Computed values

[r2SCAN+rVV10] TiSi(001)/In2Si2O7(110) junction: shortest nearest-neighbour distance across the interface = 1.76 Å, interfacial dipole energy = -0.48 eV
[HSE06+SOC] Ge/Si1−xGex (x = 0.75) heterojunction, pseudomorphic on Si0.5Ge0.5(001): conduction band discontinuity ΔE_c (positive if higher in Si0.25Ge0.75) = -0.090 eV, valence band discontinuity ΔE_v (positive if higher in Ge) = 0.257 eV, calculated bandgap of Ge = 0.681 eV, calculated bandgap of Si0.25Ge0.75 = 0.848 eV
[r2SCAN with HSE06 band edges] NiSi on N-terminated diamond(001) (remark: this method failed its lab check): electron injection barrier = 3.04 eV, hole injection barrier = 2.26 eV
[r2SCAN meta-GGA] Ni4B3 on Ge(001): interface energy = 1.25 J/m^2
[r2SCAN+rVV10] La2O2Te(101)/OsAl2(101) junction: separation work = 1.83 J/m^2, shortest nearest-neighbour distance across the interface = 1.77 Å, interfacial dipole energy = -2.85 eV
[HSE06+SOC] In0.4375Al0.375Ga0.1875As0.9375P0.0625/InxGa1−xAs (x = 0.4375) heterojunction, pseudomorphic on InP(001): conduction band discontinuity ΔE_c (positive if higher in In0.4375Ga0.5625As) = -0.406 eV, valence band discontinuity ΔE_v (positive if higher in In0.4375Al0.375Ga0.1875As0.9375P0.0625) = -0.215 eV, calculated bandgap of In0.4375Al0.375Ga0.1875As0.9375P0.0625 = 1.248 eV, calculated bandgap of In0.4375Ga0.5625As = 0.627 eV
[r2SCAN with HSE06 band edges] LaS on 6H-SiC(000-1) (remark: this method failed its lab check): electron injection barrier = 1.99 eV, hole injection barrier = 0.91 eV
[dielectric-dependent PBE0] amorphous Sr0.7Sc0.3O1.15 on 4H-SiC (remark: a learned potential made the glass): calculated insulator bandgap E_g = 4.804 eV
[r2SCAN+rVV10] InGaO3(0001)/Mg2SiO4(100) junction: separation work = 0.82 J/m^2, shortest nearest-neighbour distance across the interface = 1.92 Å, interfacial dipole energy = -0.27 eV
[r2SCAN with HSE06 band edges] Sc3RuC4 on AlP(110) (remark: this method failed its lab check): electron injection barrier = 0.51 eV, hole injection barrier = 1.75 eV
[r2SCAN with HSE06 band edges] Ag3In on diamond(111) (remark: this method failed its lab check): electron injection barrier = 4.05 eV, hole injection barrier = 1.25 eV
[r2SCAN+rVV10] V5Si3(101)/BaAl2O4(0001) junction: shortest nearest-neighbour distance across the interface = 1.97 Å, interfacial dipole energy = 0.85 eV
[r2SCAN+rVV10] Fm-3m ThN(100) on C2/c SrAl4O7(001): shortest nearest-neighbour distance across the interface = 2.27 Å
[r2SCAN+rVV10] HgF2(100)/CaSe(100) junction: separation work = 1.24 J/m^2, shortest nearest-neighbour distance across the interface = 2.16 Å, interfacial dipole energy = 1.95 eV
[r2SCAN+rVV10 with HSE06 band edges] SiO2(001) (I-42d)/RbCaF3(100) interface: valence band discontinuity ΔE_v (positive if higher in SiO2) = -0.19 eV, conduction band discontinuity ΔE_c (positive if higher in SiO2) = -1.08 eV
[r2SCAN+rVV10] 1L WS2 supported on Pd(100): work of separation without relaxation = 1.506 J/m^2, monolayer–substrate separation = 2.237 Å, WF of the contact = 5.162 eV, change in E_vac after adding the 2D layer = -0.280 eV